CaScCu2Si2 in P-3m1, trigonal was studied in MACE-MPA-0 (machine-learned potential), where its softest optical mode frequency at q = 0 (negative if unstable) equals 81.89 1/cm. Within LDA, KS8 in I4/mmm, tetragonal is found to have a softest optical mode frequency at q = 0 (negative if unstable) of -140.2 1/cm. Within PET-OMat-S (machine-learned potential), Ti3Pt3SnSi2 in Imm2 is found to have a softest optical mode frequency at q = 0 (negative if unstable) of 95.81 1/cm, an average lattice thermal conductivity at room temperature of 15.46 W/m·K and a mean κ_lat of the monoisotopic crystal at room temperature of 15.76 W/m·K. Ta2NbRh9 in P-3m1, trigonal was studied in PET-OMat-S (machine-learned potential), where its softest optical mode frequency at q = 0 (negative if unstable) equals 95.59 1/cm. LiPd2Sn in Fm-3m, cubic (on the lattice of ZrPd2Sn) was studied in LDA, where its softest optical mode frequency at q = 0 (negative if unstable) equals 66.63 1/cm. ZnIn2Te2Se2 in C2, monoclinic was studied in PBEsol, where its softest optical mode frequency at q = 0 (negative if unstable) equals 53.26 1/cm. In4BSb5 in Imm2, orthorhombic was studied in r2SCAN, where its softest optical mode frequency at q = 0 (negative if unstable) equals 35.90 1/cm. Within optPBE-vdW, Cu2InGa in P4/mmm, tetragonal is found to have a softest optical mode frequency at q = 0 (negative if unstable) of 62.49 1/cm. NaCu2VSe4 in P-42m (on the lattice of AgCu2VSe4) was studied in PET-OMAD-S (machine-learned potential), where its softest optical mode frequency at q = 0 (negative if unstable) equals 25.15 1/cm. Mg3Pd2AuGa3 in P-62m, hexagonal was studied in PBEsol, where its softest optical mode frequency at q = 0 (negative if unstable) equals 78.64 1/cm, its ab-plane electron-phonon resistivity at room temperature equals 13.09 micro-ohm cm, its e-ph resistivity at room temperature (I ∥ c) equals 17.78 micro-ohm cm, its λep equals 0.345 and its electron MFP at room temperature equals 11.42 nm. Within PBEsol, SnSiGe2 in Pm, monoclinic (+2% uniaxial strain along [010]) is found to have a softest optical mode frequency at q = 0 (negative if unstable) of 43.73 1/cm. CsRb2ReO4 in I-4, tetragonal was studied in MACE-MPA-0+D3(BJ) (machine-learned potential), where its softest optical mode frequency at q = 0 (negative if unstable) equals 54.63 1/cm. HgZn3STe3 in R3m, rhombohedral was studied in MACE-MPA-0 (machine-learned potential), where its softest optical mode frequency at q = 0 (negative if unstable) equals 23.61 1/cm. Within PBEsol, Be2Zn3CdSe4Te2 in P1, triclinic is found to have a softest optical mode frequency at q = 0 (negative if unstable) of 47.56 1/cm, an average electronic part of the relative permittivity of 7.618 and an isotropically averaged refractive index n(λ → ∞) of 2.760. MgFeF6 in R-3, rhombohedral (+1.6% biaxial strain in the (0001) plane) was studied in PET-OMat-S (machine-learned potential), where its softest optical mode frequency at q = 0 (negative if unstable) equals 96.03 1/cm. Within r2SCAN, AlBP2 in P-4m2, tetragonal (at 12 GPa) is found to have a softest optical mode frequency at q = 0 (negative if unstable) of 180.7 1/cm. Within SevenNet-l3i5 (machine-learned potential), Mg2Zn3Se4Te in R3m, rhombohedral (-2.4% uniaxial strain along [1-100]) is found to have a softest optical mode frequency at q = 0 (negative if unstable) of 26.39 1/cm. Within r2SCAN, Ca2N2S in C2/c (+1.6% uniaxial strain along [010], other dimensions held) is found to have a softest optical mode frequency at q = 0 (negative if unstable) of 92.65 1/cm. CsRb2BiF6 in R3, rhombohedral (-1% biaxial strain in the (0001) plane) was studied in r2SCAN, where its softest optical mode frequency at q = 0 (negative if unstable) equals 61.97 1/cm, its average electronic part of the relative permittivity equals 2.177, its isotropically averaged refractive index n(λ → ∞) equals 1.476 and its birefringence Δn (ne − no) equals -0.015. Sc3HfZr2Ni6 in C2/m (+1% biaxial strain in the (001) plane) was studied in PET-MAD-S 1.6 (machine-learned potential), where its softest optical mode frequency at q = 0 (negative if unstable) equals -34.41 1/cm. Within PBEsol, CdZn2Te3 in Cmc2_1, orthorhombic is found to have a softest optical mode frequency at q = 0 (negative if unstable) of 29.03 1/cm. Within PBEsol, CsTlO2 in R-3m, rhombohedral (-1.5% biaxial strain in the (0001) plane) is found to have a softest optical mode frequency at q = 0 (negative if unstable) of 51.80 1/cm, an average electronic part of the relative permittivity of 5.574 and an isotropically averaged refractive index n(λ → ∞) of 2.361. MgSe (magnesium selenide) in R3m, rhombohedral was studied in PBEsol, where its softest optical mode frequency at q = 0 (negative if unstable) equals 47.42 1/cm, its average lattice thermal conductivity at room temperature equals 14.23 W/m·K, its basal-plane (⊥ c) lattice thermal conductivity at room temperature equals 14.44 W/m·K, its κL along the c axis at room temperature equals 13.80 W/m·K and its mean κ_lat of the monoisotopic crystal at room temperature equals 15.16 W/m·K. Within r2SCAN, IrN2 in P21/c (-1.2% biaxial strain in the (010) plane) is found to have a softest optical mode frequency at q = 0 (negative if unstable) of 180.3 1/cm. MgBiO3 in R-3, rhombohedral (+2% biaxial strain in the (10-10) plane, other dimensions held) was studied in HISS, where its softest optical mode frequency at q = 0 (negative if unstable) equals 95.65 1/cm. TaMoSi4C6 in P3m1, trigonal was studied in PBEsol, where its softest optical mode frequency at q = 0 (negative if unstable) equals 42.98 1/cm. L10 titanium aluminide (-2% uniaxial strain along [001]) was studied in HISS, where its softest optical mode frequency at q = 0 (negative if unstable) equals 296.6 1/cm. Within r2SCAN, Na2Ga2O2SSe in Pm, monoclinic (+2% biaxial strain in the (001) plane) is found to have a softest optical mode frequency at q = 0 (negative if unstable) of 76.64 1/cm, an average electronic part of the relative permittivity of 3.717 and an isotropically averaged refractive index n(λ → ∞) of 1.928. Within PET-OMat-S (machine-learned potential), Ga5AlPBi5 in P3m1, trigonal is found to have a softest optical mode frequency at q = 0 (negative if unstable) of 20.17 1/cm. Within PET-OMat-S (machine-learned potential), Zr2NiAs4 in P-4m2, tetragonal is found to have a softest optical mode frequency at q = 0 (negative if unstable) of 88.27 1/cm. Ga2AlP2Sb in I-4m2, tetragonal (at 1.5 GPa) was studied in PBEsol, where its softest optical mode frequency at q = 0 (negative if unstable) equals 64.05 1/cm, its average lattice thermal conductivity at room temperature equals 18.79 W/m·K, its basal-plane (⊥ c) lattice thermal conductivity at room temperature equals 21.70 W/m·K and its mean κ_lat of the monoisotopic crystal at room temperature equals 19.11 W/m·K. CdZn3Se2Te2 in R3m, rhombohedral was studied in Stillinger-Weber (force field), where its softest optical mode frequency at q = 0 (negative if unstable) equals 44.38 1/cm.